DFT results

Calculations on C$_{8}$Nb$_{2}$Si$_{3}$W$_{3}$ [No. 156] with rMGGAC yield an average DOS within approximately ±0.4 eV of the Fermi level of 0.425 states/eV per atom.
With r2SCAN+D3(BJ), we obtain for AgIn$_{3}$ [No. 187] a V/N of 23 A^3/atom.